DD-PBE0 on HSE06 geometries predicts that the (La_Hf–Ta_Hf) defect complex in ferroelectric orthorhombic hafnia (charge -3, spin 1/2, about C1 symmetry, nucleus: Hf with 7 O at 2.07 to 2.50 Å, 3.05 Å from the atom with the most spin) (remark: hardly checked against measurements for such a metal; the electron may be partly the host's own; the isotropic part lacks core polarization) has an A_iso(¹⁷⁷Hf) of 31.5 MHz and a ¹⁷⁷Hf anisotropic hyperfine parameter b (A∥ = a + 2b) of 4.44 MHz.
DFT-HSE06 gives the (Be_Ga–Li_i) defect complex in monoclinic gallium(III) oxide (charge +1, spin 1/2, on the Ga site with 4 O at a mean 1.84 Å, about Cs symmetry, nucleus: Li with 4 O at 1.78 to 1.97 Å, 1 Be at 2.34 Å and 1 Ga at 2.36 Å, part of the defect, 1.97 Å from the atom with the most spin) an isotropic HFCC of ⁷Li of -2.28 MHz, an axial component b of the ⁷Li hyperfine tensor (A∥ = A_iso + 2b) of 2.86 MHz, an e²qQ/h for ⁷Li of -0.17 MHz, a spin-up minus spin-down electron count in the atom's Voronoi cell of -0.003 electrons and an atomic p spin population ρp (PAW sphere) of -0.001 electrons.
DFT-HSE06 predicts that H-decorated Al vacancy near the interface of amorphous Al2O3 on amorphous InGaZnO4 (in the amorphous Al2O3, 1.8 Å away from interface 1) (remark: one site in one model) has a total spin magnetic moment (q = -2) of 0.00 μ_B, a nearest-neighbour distance of the H atom (H–O), q = -2 of 0.985 Å and a q_IAO(H), charge state -2 of 0.41 e.
harmonic transition-state theory on RPBE//rev-vdW-DF2 predicts that cyclo[C(CCH2)CHCHCHCH]_ads → cyclo[C(CCH2)CCHCHCH]_ads + H_ads at the Co/Si-terminated CoSi2(110) surface has a log10 of the rate constant of the forward reaction in s⁻¹ at 200 °C of 9.7, a log10 of the rate constant of the forward reaction in s⁻¹ at 300 °C of 10.5, a log10 of the rate constant of the forward reaction in s⁻¹ at 400 °C of 11.1, a log₁₀(k_−1/s⁻¹), reverse step, per site with θ = 1 for each reacting adsorbate, T = 300 °C of 7.2 and a log10 of the reactive sticking probability at 300 °C of 0.0.
RPBE on rescaled rev-vdW-DF2 geometries gives inward diffusion of F at the stepped Rh(211) surface (1.4 F atoms/nm², from its most stable site up to 2.15 Å deep to that 2.15 to 4.3 Å deep) (remark: not checked against measurements; a host atom moved far off its site; the saddle leads to a state with a displaced host atom; not the effective barrier, as the route passes a lower minimum that would trap the atom) an ETS − EIS without zero-point energy of 1.36 eV.
harmonic transition-state theory on optB88-vdW//rev-vdW-DF2 predicts that the loss of one H atom from adsorbed HCOOH to the Ir(111) surface, leaving HCOO* and H*, at a CH2CHCH2 precoverage of 2.9 per nm² (surface cell area 1.03 nm²) (remark: the same calculation in rev-vdW-DF2 missed its lab check on clean surfaces' barriers) has a log10 of the rate constant of the forward reaction in s⁻¹ at 200 °C of 12.5, a log10 of the rate constant of the forward reaction in s⁻¹ at 300 °C of 12.6, a log10 of the rate constant of the forward reaction in s⁻¹ at 400 °C of 12.6 and a log₁₀(k_−1/s⁻¹), reverse step, per site with θ = 1 for each reacting adsorbate, T = 300 °C of 7.1.
r2SCAN ΔSCF predicts that an In atom (neighbours O at 2.24, 2.24, 2.26, 2.28, 2.31 and 2.36 Å; H at 1.91 Å; nearest metal Ga at 3.33 Å; 1.91 Å from the defect) at an O vacancy holding one H (charge +1; as H on metal; the missing O was bonded to 4 In; nearest metals In at 2.0 Å, In at 2.3 Å, In at 2.4 Å, In at 2.5 Å and In at 3.3 Å) in amorphous In-Ga-O with In:Ga = 2:1 (remark: not checked against measurements; a learned potential made the glass; includes a lasting rearrangement of the glass; without the cell's charged background, about 0.2 eV higher per unit of positive charge) has an In 3d BE shift vs. mean In BE of the defect-free film of 0.32 eV.
r2SCAN+rVV10 predicts that polar orthorhombic (Pca21) Hf0.5Zr0.5O2 with Zn on 3.12% of the cation sites and W on 3.12% of the cation sites (stress-free, one quasi-random Hf15Zr15ZnWO64 cell) has an average Bader charge of Zn of 1.41 e, an average Bader charge of Hf of 2.73 e, an average Bader charge of Zr of 2.69 e, an average Bader charge of W of 3.14 e and an average Bader charge of O of -1.34 e.
RPBE on rescaled r2SCAN geometries gives a free-standing 0.68 nm thick (11-20) film of Ru (space group P63/mmc) (5 atomic layers, with 5 Cl atoms/nm² adsorbed in an ordered layer on the top face) (remark: functionals differ widely on its moments) a DOS at EF per conductor atom of 1.39 states/(eV atom).
PBEsol on HSE06 geometries gives Cr_Al in alpha-aluminum oxide (space group R-3c, no. 167) (charge -1, spin 2, about C1 symmetry, nucleus: Cr with 6 O at 1.97 to 2.20 Å, part of the defect and with the most spin) (remark: not checked against measurements) an eQV_zz/h at the ⁵³Cr nucleus of -33.5 MHz.
HSE06 on r2SCAN geometries gives InGaZnO4 (R3m) with B on 25% of the Zn sites (3.1×10²¹ cm⁻³) (crystal with Ga and Zn in separate layers, periodic array of neutral dopants, at the undoped r2SCAN lattice, site symmetry m, no spin-orbit coupling) (remark: this method missed its lab check; the host is distorted throughout the cell; another form is close in energy, and other methods may prefer it) a conductivity effective mass along c (pristine host, rigid-band model, same electron density) of 1.05 m0 and a Drude effective mass transverse to the c axis of the dopant-free host with the same number of electrons in rigid bands of 0.532 m0.
DFT-PBEsol predicts that the band of the Si-C stretch of CH3 bonded to Si (one mode per cell) at the reacting site before the step Cl* + SiMe3* → SiMe3Cl (earlier: SiMe3Cl dissociates at its bond to Cl) on bare Mo(110) (1.1 nm² cell) (remark: not checked against measurements) has an infrared intensity I⊥ (per cell, field perpendicular to the surface plane) of 1.8 km/mol.